DFT results

According to TASK, ZrNbSe₄ (I4̄m2, tetragonal) (-0.5% [001] uniaxial strain) has an average DOS within approximately ±0.2 eV of the Fermi level of 0.374 states/eV per atom.
According to r²SCAN+D3(BJ), AcScSeO6 (P312) (on the lattice of AcScTeO6) has a calculated minimum direct band gap of 2.567 eV.
At the PBEsol+D3(BJ) level, Cs₂AlBr₅ (P4/mmm, tetragonal) shows a calculated minimum direct band gap of 2.400 eV.
According to LDA, NbRhAg₂ (P4/mmm, tetragonal) (in the unit cell of NbRhCo₂) has a C44 of 265.5 GPa.
At the LAK level, BaCaMg₂In₂ (P3̄m1, trigonal) shows an atomic volume of 32.5 A^3/atom.
According to PBEsol, Si₃Ge₇ (R3m, rhombohedral) (-2% biaxial strain parallel to (0001)) has an energy difference ΔE with respect to the unstrained lattice of 10.51 meV atom⁻¹ and a mean biaxial stress (tension positive) of -3.980 GPa.
At the r2SCAN level, K₂SnHfTe₂Se₂ (P2/m, monoclinic) shows an atomic volume of 31.6 A^3/atom.
At the SevenNet-l3i5+D3(BJ) (machine-learned potential) level, Ca₂CdTeO₆ (R3, rhombohedral) shows a C44 of 38.11 GPa, a νH of 0.335, an isotropic aggregate VP of 5.657 km/s, a polycrystalline transverse sound velocity of 2.816 km/s and a Debye temperature derived from elastic moduli of 395.8 K.
At the HISS level, BiInSe₂ (R3m, rhombohedral) shows a calculated band gap of 0.83 eV.
According to r2SCAN, Mg₂OS (Pmmn, orthorhombic) (-0.8% biaxial strain parallel to (001)) has a longest S–X distance (X = first-shell neighbor) of 2.802 Å and a strain perpendicular to the (001) plane of 0.522 %.
At the PBEsol level, HfNbW2C4 (Cmmm) (on the lattice of HfNbTi2C4) shows an average DOS within approximately ±0.2 eV of the Fermi level of 0.341 states/eV per atom.
According to HSE06, Ta₄InC₂P (P6̄m2, hexagonal) has an E_f of -0.71 eV per atom.
At the LDA level, Ge₂N₂O (Imm2, orthorhombic) (+0.8% biaxial strain parallel to (001)) shows an energy difference ΔE with respect to the unstrained lattice of 1.092 meV atom⁻¹ and a mean biaxial stress (tension positive) of 1.716 GPa.
At the rVV10 level, ZrSn₂Se₆ (C2/m, monoclinic) shows a lowest q = 0 optical phonon frequency ν_opt (minus sign if imaginary) of 20.27 cm⁻¹.
According to LDA, LaSc₃O₆ (R3̄, rhombohedral) has an E_f of -3.71 eV per atom.
At the MACE-MPA-0 (machine-learned potential) level, In3RhGa2 (Immm) (on the lattice of Mg3RhGa2) (remark: doubtful: it relaxed to a cell whose proportions differ from the given one's by over 8%) shows a lowest q = 0 optical phonon frequency ν_opt (minus sign if imaginary) of 52.83 cm⁻¹.
According to r2SCAN, MgCdSSe (P3m1, trigonal) (-0.5% biaxial strain parallel to (0001)) has an atomic volume of 25.6 A^3/atom.
At the r2SCAN level, YGe₃ (Cmcm, orthorhombic) (-2% [010] uniaxial strain) shows an a of 4.043 Å, a lattice constant b of 20.68 Å, a unit cell dimension c of 3.914 Å, a mass density of 6.228 g/cm³, a mean nearest-neighbour (NN) spacing of 2.598 Å and a shortest bond length from Y to its first coordination sphere of 2.960 Å.
At the PBEsol level, Zn2GeSiN4 (I-42m) (-1% uniaxial strain along [001]) shows an energy difference ΔE with respect to the unstrained lattice of 0.739 meV atom⁻¹ and a tension-positive uniaxial stress of -1.931 GPa.
According to MACE-MPA-0 (machine-learned potential), Ta₂SiP₃ (P4̄m2, tetragonal) has an E_f of -0.56 eV per atom.
According to PBEsol, B2 LiPd (+3% (111) biaxial strain, out-of-plane dimension fixed) has an average DOS within approximately ±0.2 eV of the Fermi level of 0.356 states/eV per atom, a mean Fermi velocity ⟨vF⟩ of 7.471 10⁵ m/s, an energy difference ΔE with respect to the unstrained lattice of 13.15 meV atom⁻¹ and a mean biaxial stress (tension positive) of 5.224 GPa.
According to RPA@r²SCAN, CsClF2 (C2/m) (remark: doubtful: it includes the strain energy of another functional's geometry) has an E_f of -1.75 eV per atom.
According to r²SCAN+D3(BJ), InGaTeS₂ (Cmc2₁, orthorhombic) has an atomic volume of 25.5 A^3/atom.
At the r2SCAN level, ZnAc2O4 (I4/mmm) shows an atomic volume of 14.9 A^3/atom.
At the r2SCAN level, Rb₂LiAlF₆ (Fm3̄m, cubic) shows an atomic volume of 13.1 A^3/atom.
According to PBEsol, TaSi (P6̄m2, hexagonal) has an atomic volume of 15.6 A^3/atom.
At the PBEsol level, MgCdZn₃S₅ (R3m, rhombohedral) (+1% [11̄00] uniaxial strain) shows an energy difference ΔE with respect to the unstrained lattice of 0.467 meV atom⁻¹ and a tension-positive uniaxial stress of 0.721 GPa.
At the PBEsol level, W3Mo5 (P-4m2) shows a lowest q = 0 optical phonon frequency ν_opt (minus sign if imaginary) of 130.2 cm⁻¹, a basal-plane resistivity due to electron-phonon scattering at 300 K of 6.479 μΩ cm, a c-axis electron-phonon resistivity at 300 K of 6.538 μΩ cm, an electron-phonon coupling constant λ of 0.350 and a mean free path le of conduction electrons at 300 K of 12.70 nm.
At the PBEsol level, NiAs-type AlAs (P63/mmc) (+2.4% biaxial strain in the (0001) plane) shows a lowest q = 0 optical phonon frequency ν_opt (minus sign if imaginary) of 158.7 cm⁻¹.
At the GFN1-xTB (tight binding) level, AlB₃N₄ (P4̄m2, tetragonal) (at a pressure of 6 GPa) shows an atomic volume of 7.0 A^3/atom.
At the HSE06 level, tetragonal double perovskite Sr2CdWO6 (I4/m) (at 6 GPa) shows a calculated band gap of 4.63 eV.
At the HSE06 level, NbIr (P4/mmm) (remark: without LO-TO splitting) shows an ω_max(Γ) of 211 cm⁻¹.